{"compound": "amorphous Zn65Ge25W10 oxide", "method": "r2SCAN with HSE06's shift", "remark": "a learned potential made the glass", "calculated Tauc bandgap Eg [eV]": 3.54, "refractive index at 633 nm": 1.905}
{"compound": "non-crystalline C–H (74 at.% C and 26 at.% H, 2.341 g/cc)", "method": "r2SCAN+rVV10", "remark": "a learned potential made the glass", "Young's modulus (Y) [GPa]": 294, "average number of nearest neighbors per atom": 3.38, "bond length (mean) [Å]": 1.474, "formation energy E_f [eV per atom]": 0.328, "hydrostatic pressure [GPa]": 11}
{"compound": "amorphous Ge37As22Se30S11", "method": "r2SCAN with HSE06's shift", "remark": "a learned potential made the glass", "refractive index at 1550 nm": 3.207}
{"compound": "amorphous Si54Al24La22 oxynitride with 20% N", "method": "r²SCAN", "remark": "a learned potential made the glass", "energy of formation [eV per atom]": -2.742}
{"compound": "non-crystalline Ge24S40Sb36", "method": "r2SCAN with HSE06's shift", "remark": "a learned potential made the glass", "refractive index at 1550 nm": 3.884}
{"compound": "non-crystalline Al0.47Sc0.29Ta0.24O1.74", "method": "a learned potential", "volumetric mass density [g/cm^3]": 4.772, "number density [atoms/nm³]": 81.21, "average cation coordination number": 5.263}
{"compound": "non-crystalline Si0.9B0.1O1.95", "method": "r2SCAN+rVV10", "remark": "a learned potential made the glass", "volumetric mass density [g/cm^3]": 2.159, "Young's modulus (Y) [GPa]": 58.9, "average cation coordination number": 3.91, "bond length (mean) [Å]": 1.602, "formation energy E_f [eV per atom]": -2.92}
{"compound": "amorphous As10Se50Te40", "method": "r2SCAN+rVV10", "remark": "a learned potential made the glass", "volumetric mass density [g/cm^3]": 4.977, "Young's modulus (Y) [GPa]": 15.9, "average number of nearest neighbors per atom": 2.23, "bond length (mean) [Å]": 2.569, "formation energy E_f [eV per atom]": 0.0749}